DFT results

| Formula | Symmetry | Functional | Formation energy from the elements [eV/atom] | lab value |
|---|---|---|---|---|
| orthorhombic CaHBr (calcium hydride bromide) | #63 | r2SCAN+rVV10 | -1.53 | - |
| Sc4MgAu5 | P4/mmm | DFT-r2SCAN | -0.81 | - |
| tetragonal TaNb4Ni4P4 | #87 | DFT-r2SCAN | -0.92 | - |
| Sc5RuAg4 | P4/mmm | DFT-r2SCAN | -0.36 | - |
| monoclinic NaYbP2O7 | #14 | DFT-r2SCAN | -2.77 | - |
| rhombohedral Co3AuSb12 | #148 | r2SCAN+rVV10 | -0.08 | - |
| orthorhombic Rb2MoO2F4 | #36 | DFT-r2SCAN | -2.79 | - |
| Co2Al | Cmcm | DFT-r2SCAN | -0.30 | - |
| triclinic C13H15BrNO5Re | #2 | r2SCAN+rVV10 | -0.35 | - |
| Cr4TiTe8 | P-3m1 | r2SCAN+rVV10 | -0.53 | - |
| monoclinic CsRb2ZnF6 | #14 | DFT-r2SCAN | -2.58 | - |
| rhombohedral PbHgBr2 | #166 | r2SCAN+rVV10 | -0.66 | - |
| orthorhombic LaPt | #63 | DFT-r2SCAN | -1.27 | formation enthalpy -199 kJ/mol (298 K, high temperature calorimetry) |
| rhombohedral NaTlIn2Br8 | #155 | r2SCAN+rVV10 | -1.07 | - |
| tetragonal La2NiIr4Ga3 | #115 | DFT-r2SCAN | -0.68 | - |
| tetragonal Ti8NiRh3 | #123 | DFT-r2SCAN | -0.57 | - |
| NaAg2YCl6 | R3 | r2SCAN+rVV10 | -1.76 | - |
| orthorhombic Y2Mg3Au9 | #21 | DFT-r2SCAN | -0.68 | - |
| tetragonal BaLa2MgCo | #123 | DFT-r2SCAN | 0.04 | - |
| trigonal Ag2TiF6 (silver hexafluorotitanate) | #162 | DFT-r2SCAN | -2.60 | - |
| V5RhPd4 | P4/mmm | DFT-r2SCAN | -0.26 | - |
| tetragonal YPtAg2 | #139 | DFT-r2SCAN | -0.59 | - |
| monoclinic K3Np2PuSe6 | #12 | r2SCAN+rVV10 | -1.82 | - |
| PbAm2O2 | I4/mmm | DFT-r2SCAN | -2.31 | - |
| monoclinic Ba2SrCaS4 | #10 | r2SCAN+rVV10 | -2.43 | - |
| orthorhombic Ca2CoRh2Ir2B4 | #69 | DFT-r2SCAN | -0.59 | - |
| orthorhombic CrSn2F11 | #45 | r2SCAN+U | -2.67 | - |
| monoclinic CaLaGa3O7 | #4 | DFT-r2SCAN | -2.67 | - |
| Tl3Bi2SbTe6 | C2/m | r2SCAN+rVV10 | -0.31 | - |
| monoclinic Mn3Pd2Te8 | #12 | r2SCAN+rVV10 | -0.34 | - |
| tetragonal WMo9 | #123 | DFT-r2SCAN | 0.00 | - |
| Ba2CuGe2Si | Fmmm | DFT-r2SCAN | -0.56 | - |